Simulation summary

TaZr4W5 (P4/mmm) / HSE06 (remark: without LO-TO splitting) / ω_max(Γ) 202 cm-1
Ti2WGe2 (titanium tungsten germanide) (P4/mbm) / PET-OMat-S (machine-learned potential) (remark: without LO-TO splitting) / ω_max(Γ) 329 cm-1
ScSeF (Pmmn) / SevenNet-l3i5+D3(BJ) (machine-learned potential) (remark: without LO-TO splitting) / ω_max(Γ) 364 cm-1
Sr-Pb-Bi compound SrPbBi2 (P4/mmm) / PBEsol (remark: without LO-TO splitting) / ω_max(Γ) 124 cm-1
beta-tetrathiafulvalene (C6H4S4), P = 1 GPa / r2SCAN+D3(BJ) (remark: without LO-TO splitting) / ω_max(Γ) 3237 cm-1
CsLaSeTe (R3m) / PBEsol (remark: without LO-TO splitting) / ω_max(Γ) 151 cm-1
C9H11NO3 (P1), P = 1 GPa / r2SCAN+D3(BJ) (remark: without LO-TO splitting) / ω_max(Γ) 3376 cm-1
Bi1 C1 Hf2 (P6_3/mmc) / PBEsol (remark: without LO-TO splitting) / ω_max(Γ) 582 cm-1